First-principles data

According to hybrid DFT (HSE06), a boron-for-niobium substitution (B<sub>Nb</sub>) in ferroelectric LN has a distance from the B atom to its nearest neighbour, O (charge +4) of 1.37 Å, a displacement of the B atom from the lattice site (charge +4) of 1.56 Å, a distance from the B atom to its nearest neighbour, O (charge +3) of 1.38 Å, a displacement of the B atom from the lattice site (charge +3) of 1.54 Å, a distance from the B atom to its nearest neighbour, O (charge -2) of 1.39 Å and a displacement of the B atom from the lattice site (charge -2) of 1.01 Å.

According to DD-RSH-CAM, a boron-for-oxygen substitution (B<sub>O</sub>) in ceria (cerium dioxide) (Fm-3m, cubic) (remark: this charge state isn't settled) has a distance from the B atom to its nearest neighbour, O (charge +5) of 1.36 Å, a displacement of the B atom from the lattice site (charge +5) of 1.47 Å, a distance from the B atom to its nearest neighbour, O (charge +2) of 1.36 Å, a displacement of the B atom from the lattice site (charge +2) of 0.98 Å, a distance from the B atom to its nearest neighbour, Ce (charge -3) of 2.31 Å and a displacement of the B atom from the lattice site (charge -3) of 0.00 Å.